Simulation summary

According to GGA-PBE, TbSF (space group P6$_{3}$/mmc) (remark: 4f moments left out) has a net moment of 0.00 μB/atom.
At the r²SCAN+rVV10 level, KMnSb$_{2}$ (space group I4/mmm) shows an energy of formation of -0.35 eV/atom.
At the r²SCAN+rVV10 level, CdZr2N2Cl4 (space group P63mc) shows a density of 4.40 g/cm³, an energy above competing phases of 12 meV/atom and a cohesive energy of 5.05 eV/atom.
According to a fit to the RPA's screening (on r²SCAN's bands), BPO$_{4}$ (space group P$\bar{4}$3n) has an inverse range of the screening of 1.37 Å⁻¹.